We ran PBEsol on SrCa2F6 (space group I4/mmm) (+2% biaxial strain in the (001) plane) and found that its direction-averaged hole mass m_h (harmonic mean) is 2.094 m_e.

When LuLaF₆ (space group P2/m, No. 10) is calculated with PBE (remark: doubtful), the direction-averaged hole mass m_h (harmonic mean) is 6.115 m_e.

We ran PBEsol on a free-standing 2D crystal of SnS (+0.75% biaxial strain in its plane) and found that its direction-averaged hole mass m_h (harmonic mean) is 0.167 m_e, its total energy per atom referenced to zero strain is 0.497 meV per atom and its mean normal membrane stress (tension positive) is 0.405 N/m.

When ordered Sn₀.₅Ge₀.₅S (space group Pmn2₁, No. 31) is calculated with GLLB-SC, the direction-averaged hole mass m_h (harmonic mean) is 0.358 m_e.

When CoKO₂ (space group Cmme, No. 67) (+2% biaxial strain in the (001) plane) is calculated with LDA (remark: doubtful), the direction-averaged hole mass m_h (harmonic mean) is 9.003 m_e.

We ran PBE on ordered Ge₁.₅Si₁.₅N₄ (space group Pm, No. 6) and found that its direction-averaged hole mass m_h (harmonic mean) is 1.287 m_e.

We ran LDA on NbAlBa₂O₆ (space group P4/mmm, No. 123) and found that its direction-averaged hole mass m_h (harmonic mean) is 1.411 m_e.

When ZrNa₄CO₆ (space group C2, No. 5) (-1.5% biaxial strain in the (010) plane) is calculated with PBE (remark: doubtful), the direction-averaged hole mass m_h (harmonic mean) is 3.402 m_e.

We ran PBEsol on Al₃ScO₆ (space group R3, No. 146) (on the lattice of ScGa3O6) and found that its direction-averaged hole mass m_h (harmonic mean) is 1.874 m_e.

We ran PBEsol on GeSi₅ (space group C2/m, No. 12) (remark: doubtful: the gap is so narrow that the bands may be inverted) and found that its direction-averaged hole mass m_h (harmonic mean) is 0.215 m_e.

We ran PBEsol on ordered InGa₀.₅Al₀.₅S₃ (space group P6̄m2, No. 187) (at 3 GPa) and found that its direction-averaged hole mass m_h (harmonic mean) is 0.807 m_e.

When Sr2ScTaO6 (space group Amm2) (+5.4% shear strain between [001] and [100]) is calculated with vdW-DF (remark: doubtful), the direction-averaged hole mass m_h (harmonic mean) is 1.488 m_e.

When ordered Ba₀.₅Ca₀.₅HfO₃ (space group P4/mmm, No. 123) is calculated with AM05 (remark: doubtful), the direction-averaged hole mass m_h (harmonic mean) is 1.261 m_e.

We ran LDA on MgGeO2 (space group C2/m) (at 5 GPa) and found that its direction-averaged hole mass m_h (harmonic mean) is 0.625 m_e.

When MgSnCdO₃ (space group Pmm2, No. 25) is calculated with TPSS, the direction-averaged hole mass m_h (harmonic mean) is 1.525 m_e.

We ran PBE+D3(BJ) on ordered In₀.₂Ga₀.₄Al₀.₄As (space group I4̄m2, No. 119) (+3% biaxial strain in the (001) plane) and found that its direction-averaged hole mass m_h (harmonic mean) is 0.075 m_e, its total energy per atom referenced to zero strain is 12.42 meV per atom and its average in-plane stress (tensile positive) is 2.690 GPa.

We ran LDA on ordered Al₁.₅Ga₀.₅Se₃ (space group R3, No. 146) and found that its direction-averaged hole mass m_h (harmonic mean) is 0.470 m_e.

When ZrO₂ (space group Pbcn, No. 60) (+2.25% shear strain between [100] and [001]) is calculated with PBEsol, the direction-averaged hole mass m_h (harmonic mean) is 2.748 m_e, the total energy per atom referenced to zero strain is 2.183 meV per atom and the σ_shear is 2.469 GPa.

We ran PBEsol on Mo₂CdCaO₈ (space group I4̄, No. 82) (remark: doubtful) and found that its direction-averaged hole mass m_h (harmonic mean) is 2.164 m_e.

We ran PBEsol on InAlO3 (space group Imma) and found that its direction-averaged hole mass m_h (harmonic mean) is 1.591 m_e, its G_H is 105.4 GPa, its Young's modulus (Voigt–Reuss–Hill average) is 268.3 GPa, its VRH Poisson's ratio is 0.273 and its longitudinal sound velocity v_l (polycrystalline) is 7.311 km/s.

We ran PBEsol on ZrSiO₄ (space group P6̄m2, No. 187) (remark: doubtful) and found that its direction-averaged hole mass m_h (harmonic mean) is 2.279 m_e.

When InGaAlN3 (space group Imm2) (+1.2% biaxial strain in the (001) plane) is calculated with PBE, the direction-averaged hole mass m_h (harmonic mean) is 0.337 m_e, the total energy per atom referenced to zero strain is 2.301 meV per atom and the average in-plane stress (tensile positive) is 2.380 GPa.

We ran PBE+D3 on K5NaSe3 (space group P-62m) (on the lattice of K5AgSe3) and found that its direction-averaged hole mass m_h (harmonic mean) is 1.294 m_e.

When Si₂GeO₆ (space group C222, No. 21) (+2% biaxial strain in the (010) plane, other dimensions held) is calculated with LDA (remark: doubtful), the direction-averaged hole mass m_h (harmonic mean) is 2.853 m_e.

When CrO (space group P42/mmc) (-0.8% biaxial strain in the (001) plane) is calculated with SCAN (remark: doubtful), the direction-averaged hole mass m_h (harmonic mean) is 2.396 m_e.

When PbZrBa₂O₆ (space group P4/mmm, No. 123) is calculated with r2SCAN (remark: doubtful), the direction-averaged hole mass m_h (harmonic mean) is 1.588 m_e.

We ran revPBE on CaZnO2 (space group P-6m2) and found that its direction-averaged hole mass m_h (harmonic mean) is 1.179 m_e.

We ran r²SCAN+rVV10 on Al6P5As (space group P3m1) and found that its direction-averaged hole mass m_h (harmonic mean) is 0.408 m_e.

We ran PBE on PbCdSe2 (space group Cm) (on the lattice of PbCdS2) and found that its direction-averaged hole mass m_h (harmonic mean) is 0.614 m_e.

We ran PBE on LaYO3 (space group P3m1) (-0.75% uniaxial strain along [1-100]) (remark: doubtful) and found that its direction-averaged hole mass m_h (harmonic mean) is 1.174 m_e.

We ran PBEsol on Ti₃GeO₈ (space group P3m1, No. 156) (-1% biaxial strain in the (11-20) plane) (remark: doubtful) and found that its direction-averaged hole mass m_h (harmonic mean) is 1.348 m_e.

We ran PBE+D3(BJ) on tetragonal GeS2 (space group I-42d) (-1.5% biaxial strain in the (110) plane, other dimensions held) and found that its direction-averaged hole mass m_h (harmonic mean) is 0.555 m_e, its total energy per atom referenced to zero strain is 2.451 meV per atom and its average in-plane stress (tensile positive) is -1.131 GPa.